DFT results

## step from cyclo[CCHCH2CHCHCHCHCH]* and O* (initial state) to cyclo[CCCH2CHCHCHCHCH]* and OH* (final state) on the Cu(111) facet
r²SCAN+rVV10//rev-vdW-DF2 results
remark: not checked against measurements
energy change of the surface reaction, each species adsorbed on its own: -0.32 eV

## hexafluoroacetylacetone (enol) adsorbed on dried amorphous SiO2, with strained, exposed Si and 1.4 free OH per nm², molecular adsorbate, areal density 0.69 nm⁻²
r²SCAN+rVV10 results
remark: this method missed its lab check; one small patch, and a learned potential made the glass; the surface is metastable, as it has a lower form; at best metastable, as a reacted form is lower in r2SCAN+rVV10
E_slab+ads − E_slab − E_ads,free: -0.93 eV